* amorphous gallium zinc oxide with an atomic Ga:Zn ratio of 1:2, O atom (bonded to 4 Zn; 2.66 Å from the defect) at interstitial H (charge -1; as H on metal; nearest metals Zn at 1.7 Å, Zn at 1.8 Å, Zn at 1.9 Å, Zn at 2.6 Å and Zn at 3.3 Å): LAK on r²SCAN geometries (remark: such values missed their lab check; a learned potential made the glass; usually not the lowest form at this charge) ¹⁷O C_Q 2.47 MHz
* a-In–Ga–Zn–O with cation ratio In:Ga:Zn = 5:1:3, O atom (bonded to 2 In and 2 Zn at 1.93 to 2.26 Å), pristine, quenched model 5: r²SCAN with semicore states (remark: such values missed their lab check; a learned potential made the glass) ¹⁷O C_Q 2.60 MHz
* a-In–Ga–Zn–O with cation ratio In:Ga:Zn = 4:1:1, O atom (bonded to 3 In at 2.01 to 2.29 Å), pristine, quenched model 7: LAK on r²SCAN geometries (remark: such values missed their lab check; a learned potential made the glass) ¹⁷O C_Q 4.96 MHz
* amorphous Ga-Zn oxide (Ga:Zn = 2:1), O atom (bonded to 2 Ga and 1 Zn; 3.49 Å from the defect) at an O vacancy (charge +2; the missing O was bonded to 3 Ga; nearest metals Ga at 2.7 Å, Ga at 2.7 Å, Ga at 3.3 Å, Zn at 3.3 Å and Ga at 3.3 Å): HSE06 on r²SCAN geometries (remark: such values missed their lab check; a learned potential made the glass; the sign means little, as η is near 1) ¹⁷O C_Q -5.23 MHz
* a-In–Ga–Zn–O with cation ratio In:Ga:Zn = 2:1:2, O atom (bonded to 2 In and 1 Zn; to 2 In and 2 Zn without the defect; 1.57 Å from the defect) at interstitial H (charge -1; as a hydroxyl; nearest metals Zn at 2.6 Å, In at 2.6 Å, In at 2.9 Å, In at 2.9 Å and In at 3.0 Å): r²SCAN (remark: such values missed their lab check; a learned potential made the glass; it may ionize in a larger cell; metals trap two of the electrons, and in HSE06 such forms are almost never as stable as charge +1) ¹⁷O C_Q 2.37 MHz, asymmetry parameter η of the electric field gradient tensor 0.44
* amorphous In-Ga oxide (In:Ga = 1:2), O atom (bonded to 1 In and 2 Ga; 3.94 Å from the defect) at an O vacancy holding one H (charge +1; as H on metal; the missing O was bonded to 3 Ga; nearest metals Ga at 1.9 Å, Ga at 1.9 Å, Ga at 2.6 Å, In at 3.2 Å and Ga at 3.3 Å): LAK on r²SCAN geometries (remark: such values missed their lab check; a learned potential made the glass) ¹⁷O C_Q 5.23 MHz
* amorphous indium zinc oxide with an atomic In:Zn ratio of 2:1, O atom (bonded to 3 In and 1 Zn at 1.93 to 2.28 Å), pristine, quenched model 5: LAK on r²SCAN geometries (remark: such values missed their lab check; a learned potential made the glass) ¹⁷O C_Q 1.48 MHz
* amorphous indium zinc oxide with an atomic In:Zn ratio of 1:3, O atom (bonded to 1 In and 3 Zn at 1.94 to 2.15 Å), pristine, quenched model 7: r²SCAN with semicore states (remark: such values missed their lab check; a learned potential made the glass) ¹⁷O C_Q -1.60 MHz